DFT results

Crystal; System; Method; Remark; Result
pristine W(100); one impact of a neutral 25 eV He atom, incident along the normal, on a line that passes 0.90 Å from W at the top and 1.31 Å from W 1.5 Å below the top, slab at 0 K, depths below the host's highest atom, negative above it; r2SCAN molecular dynamics; one trajectory, not a mean; rise in potential energy 311.8 fs into the simulation 13.64 eV
Ge(100)-(2×1), with one Cl on each dimer atom; recoil ejection of GeCl from the surface, kick 25° from the outward normal at a random open azimuth to the group GeCl as a whole, which has 3 Ge-Ge bonds to the surface and whose Ge lies 2.03 Å below the highest atom, 1.28 nm² cell at 0 K, one trajectory after a recoil of 6.356 eV; r2SCAN molecular dynamics; -; "rise in potential energy 18.79 fs into the simulation 1.00 eV; rise in potential energy 36.4 fs into the simulation 2.45 eV; rise in potential energy 61.09 fs into the simulation 3.39 eV; rise in potential energy 91.37 fs into the simulation 3.65 eV; rise in potential energy 122.53 fs into the simulation 3.90 eV; rise in potential energy 158.26 fs into the simulation 4.09 eV"
bare α-quartz SiO2(0001) with a siloxane-bridged termination; one impact of a neutral 50 eV Ar atom, incident along the normal, on a line that passes 1.66 Å from O at the top and 1.59 Å from O 0.2 Å below the top, slab at 0 K, depths below the host's highest atom, negative above it; r2SCAN molecular dynamics; "the total energy wasn't well conserved; one trajectory, not a mean"; rise in potential energy 549.8 fs into the simulation 7.60 eV
initially clean buckled-dimer Si(100)-p(2×2) with 13.5 F atoms added per nm²; one impact of a neutral 25 eV Ar atom, incident along the normal, aimed at a point 0.1 Å from the highest atom, which is F, on a line that passes 0.10 Å from F 1.0 Å above the top and 1.01 Å from Si 0.2 Å below the top, slab at 0 K, depths below the host's highest atom, negative above it; r2SCAN molecular dynamics; one trajectory, not a mean; rise in potential energy 509.2 fs into the simulation 9.46 eV